Calculated properties

Cd6InSb4I3 (R3), (12-32) facet by r2SCAN+rVV10 → E_surf 0.39 J m⁻²
1T-SnSe2 (P-3m1) by PBEsol, with the gap widened to HSE06's → electronic dielectric constant with a scissor shift to the HSE06 band gap 9.7, ε_static (E_g widened to the HSE06 value) 17.7
iron(III) titanate (Cc) by derived from displacements and Berry phases for the dielectric response (r2SCAN+U) → average frequency of the IR-active modes 276 cm-1
Ni3MnO4 (Cmmm) by r2SCAN+U → shear modulus G 96 GPa, Young's modulus E 248 GPa
BaLaGaO4 (P2_12_12_1), (102) facet by r²SCAN → E_surf 1.01 J m⁻²
InMo2Se4 (R-3m), spin-orbit: if heavy by anisotropic Eliashberg theory in r2SCAN → anisotropic Migdal–Eliashberg critical temperature T_c (r²SCAN, SOC-corrected where applicable) 5.3 K
Tc4C (R-3m) by r²SCAN → average volume per atom 12.5 Å³ per atom
CsKIn2Sb8 (Pmn2_1), (001) facet by r2SCAN+rVV10 → E_surf 0.48 J m⁻²
GaGeSe (P-3m1) by r2SCAN+D4 → formation energy from the elements -0.45 eV/atom
Ni2Be6Si (I4_1/amd), (100) facet, NSP calculation by r²SCAN → E_surf 1.99 J m⁻²
La3Ge4Si2N11 (P4bm), (001) surface by r²SCAN (remark: may be polar) → E_surf 1.75 J m⁻²
Ni3BeZn2 (P4/mmm) by r²SCAN → formation energy from the elements -0.32 eV/atom